First-principles data

TiVGe (titanium vanadium germanide) (I4/mmm), neutral N interstitial (N_i), 30-atom supercell, elemental reference states | r2SCAN | defect formation energy -2.4 eV
AgBS2 (P21) | HISS | electron effective mass m* 1.51 m₀
Sc2VO5 (scandium vanadium oxide) (I-4), vanadium-site In (In_V) (4-fold site), 1 of 5 replaced | PBEsol | D(E) averaged from about 0.4 eV below to about 0.4 eV above E_F 0.214 states/eV per atom | spin polarization near the Fermi level 94.80 % | net spin magnetic moment per cell 3 Bohr magnetons | highest spin magnetic moment among all atomic sites 0.591 Bohr magnetons
LiFePb2O6 (lithium iron lead oxide) (C2/c), (001) face, 8.5 Å thick film | r2SCAN (remark: not the ground state) | magnetic moment per atom 0.4 μB per atom